DFT results

According to HSE06 + spin-orbit coupling, the junction between Ge and ZnSe<sub>1−x</sub>Te<sub>x</sub> (x = 0.0625), strained to Ge (110) (remark: this method failed a lab check: barrier for electrons) has an electron barrier from the first layer into the second of 0.0757 eV.